Cs2K2Cu3Ag in Pmm2 by HSE06 -> calculated band gap 0.00 eV